Computed values

SevenNet-l3i5 (machine-learned potential) predicts that tetragonal Y2PtZn (P4/mmm) (biaxially strained by +1% in the (001) plane) has a mean atomic volume of 23 Å3/atom.
r2SCAN gives orthorhombic YScAlN3 (Imm2) (remark: doubtful) an average electron effective mass of 0.33 m_e.